First-principles data

isolated Ti adatom on Ru(0001) at an A step (square microfacet) | transition-state theory on r2SCAN+rVV10 with PBEsol's prefactor (remark: this method missed its lab check on barriers; the slab's magnetism may be an artefact) | rate per path of descending the step by a hop (25 °C) 58 s⁻¹ | rate per path of descending the step by a hop (100 °C) 8200 s⁻¹ | rate per path of descending the step by a hop (250 °C) 2.3e+06 s⁻¹ | rate per path of descending the step by a hop (400 °C) 5.2e+07 s⁻¹
isolated Rh adatom at an In-alloyed B-type step edge on Rh(111) (In in alternate edge sites) | transition-state theory on r2SCAN+rVV10 with PBEsol's prefactor (remark: this method missed its lab check on barriers; the adatom is metastable, as it's lower once it enters or rearranges the surface; the slab's magnetism may be an artefact; the added element's arrangement is assumed) | rate per path of descending the step by a hop (25 °C) 0.00042 s⁻¹ | rate per path of descending the step by a hop (100 °C) 0.58 s⁻¹ | rate per path of descending the step by a hop (250 °C) 2200 s⁻¹ | rate per path of descending the step by a hop (400 °C) 210000 s⁻¹
a single Cu adatom at an A step (with a square microfacet), with Ta in every second site of its edge, of Cu(111) | transition-state theory on r2SCAN+rVV10 (remark: this method missed its lab check on barriers; the added element's arrangement is assumed) | rate per path of descending the step by a hop (25 °C) 1.2e+06 s⁻¹ | rate per path of descending the step by a hop (100 °C) 2.2e+07 s⁻¹ | rate per path of descending the step by a hop (250 °C) 6.3e+08 s⁻¹ | rate per path of descending the step by a hop (400 °C) 4e+09 s⁻¹
Rh/Ir(100), single adatom at a close-packed step | transition-state theory on PBEsol with r2SCAN+rVV10's prefactor (remark: the same calculation in r2SCAN+rVV10 missed its lab check on barriers) | rate per path of descending the step by a hop (25 °C) 9.6e-13 s⁻¹ | rate per path of descending the step by a hop (100 °C) 8.1e-08 s⁻¹ | rate per path of descending the step by a hop (250 °C) 0.034 s⁻¹ | rate per path of descending the step by a hop (400 °C) 44 s⁻¹